## trigonal Sn3SSe5 (P3m1)
PBE+D3(BJ) results
directionally averaged hole effective mass (harmonic mean): 0.581 m0

## tetragonal RbGaH4 (I-4m2), +1.5% shear strain between [001] and [110]
PBEsol results
directionally averaged hole effective mass (harmonic mean): 0.934 m0
E_strained − E_unstrained: 0.011 meV/atom
tangential stress: 0.028 GPa

## orthorhombic YTlBr4 (Cmmm)
WC results
directionally averaged hole effective mass (harmonic mean): 0.586 m0

## trigonal CdZnSSe (P3m1), +3% biaxial strain in the (11-20) plane
LDA results
directionally averaged hole effective mass (harmonic mean): 0.215 m0
E_strained − E_unstrained: 13.41 meV/atom
⟨σ∥⟩ (tension positive): 3.280 GPa

## cubic Cd4SnSiO8 (F-43m)
r²SCAN results
remark: doubtful
directionally averaged hole effective mass (harmonic mean): 1.346 m0

## trigonal HgMg3S3Se (P3m1)
PBEsol results
directionally averaged hole effective mass (harmonic mean): 0.406 m0
Voigt–Reuss–Hill shear modulus: 16.01 GPa
E_VRH: 43.82 GPa
C11: 79.75 GPa
C12: 48.21 GPa

## rhombohedral InGaAl2O6 (R3)
PBE results
directionally averaged hole effective mass (harmonic mean): 1.947 m0

## monoclinic hafnium titanate (Pc), on the lattice of HfZrO4
PBEsol results
remark: doubtful
directionally averaged hole effective mass (harmonic mean): 2.349 m0

## monoclinic Zn4S3Se (Pm)
GLLB-SC results
directionally averaged hole effective mass (harmonic mean): 0.439 m0

## monoclinic Sn2Pb6Se5Te3 (Pm)
LDA results
remark: doubtful: the gap is so narrow that the bands may be inverted
directionally averaged hole effective mass (harmonic mean): 0.104 m0

## monoclinic Ti3SiO8 (C2/m), on the lattice of Sn3SiO8
PBE results
directionally averaged hole effective mass (harmonic mean): 2.191 m0

## hexagonal WSSe (P-6m2), +1% biaxial strain in the (0001) plane
r²SCAN results
directionally averaged hole effective mass (harmonic mean): 0.643 m0

## WSeTe (Cm), +0.8% biaxial strain in the (001) plane
rVV10 results
directionally averaged hole effective mass (harmonic mean): 1.201 m0
E_strained − E_unstrained: 0.954 meV/atom
⟨σ∥⟩ (tension positive): 0.772 GPa

## trigonal In3GaSe2S2 (P3m1), -3.6% biaxial strain in the (0001) plane, other dimensions held
LDA results
directionally averaged hole effective mass (harmonic mean): 0.363 m0

## Cs6OCl4 (R-3c), on the lattice of Cs6OBr4
LDA results
remark: doubtful
directionally averaged hole effective mass (harmonic mean): 5.744 m0

## monoclinic MgCd3Zn3O7 (Cm), +1.6% uniaxial strain along [001], other dimensions held
PBE results
directionally averaged hole effective mass (harmonic mean): 0.257 m0
E_strained − E_unstrained: 1.769 meV/atom
longitudinal stress in uniaxial tension (+) or compression (−): 2.767 GPa